First-principles data

formula, symmetry, functional, "HSE06 band gap of the underlying bands, including spin–orbit coupling [eV]"
Al4SnSb2Te, I-42m, r²SCAN's bands fitted to HSE06's (with spin-orbit coupling), 1.43